formula & symmetry & functional & calculated G0W0 band gap without excitonic effects [eV] \\
\hline
ferroelectric LiTaO$_{3}$ & - & G0W0 from r2SCAN, before the exciton & 5.96 \\
InAl2N3 & P63mc & G0W0 from r2SCAN, before the exciton & 2.78 \\
P2Te2O9 & Cc & G0W0 from r2SCAN, before the exciton & 6.03 \\
Sr$_{2}$Ta$_{2}$O$_{7}$ & Cmcm, orthorhombic & G0W0 from r2SCAN, before the exciton & 5.12 \\
CsAsOF4 & P21/c & G0W0 from r2SCAN, before the exciton & 8.62 \\
tetragonal double perovskite WCdSr$_2$O$_6$ & - & G0W0 from r2SCAN, before the exciton & 4.94 \\
LiGaS$_{2}$ & Pna2$_{1}$, orthorhombic & G0W0 from r2SCAN, before the exciton & 4.90 \\
AlS & R3m, rhombohedral & G0W0 from r2SCAN, before the exciton & 2.80 \\
Y$_{3}$GaO$_{6}$ & Cmc2$_{1}$, orthorhombic & G0W0 from r2SCAN, before the exciton & 6.07 \\
SnB$_{4}$S$_{7}$ & Pmn2$_{1}$, orthorhombic & G0W0 from r2SCAN, before the exciton & 3.32 \\
Mg2Cd3Se5 & Cmc21 & G0W0 from r2SCAN, before the exciton & 2.72 \\
Lu$_{2}$(CN$_{2}$)$_{3}$ & R32, rhombohedral & G0W0 from r2SCAN, before the exciton & 5.87 \\
Sr$_{2}$LaSbO$_{6}$ & P2$_{1}$/c, monoclinic & G0W0 from r2SCAN, before the exciton & 6.25 \\
SiPN$_{3}$ & Cc, monoclinic & G0W0 from r2SCAN, before the exciton & 6.71 \\
BaHgO$_{2}$ & R-3m, rhombohedral & G0W0 from r2SCAN, before the exciton & 4.62 \\
carlfriesite (CaTe$_{3}$O$_{8}$) & - & G0W0 from r2SCAN, before the exciton & 4.29 \\
Li$_{2}$SiO$_{3}$ & Cmc2$_{1}$, orthorhombic & G0W0 from r2SCAN, before the exciton & 8.98 \\